- Si migration along the Si²⁺–O–Si⁴⁺ path at the Si(001)/SiO2 interface (model A, across-type path 19, Si–O–Si angle 144°): HSE06 hybrid DFT formation energy E_f relative to the atom in bulk crystalline Si 4.25 eV, hop reaction energy (E_FS − E_IS) -0.120 eV, energy barrier for the hop 0.87 eV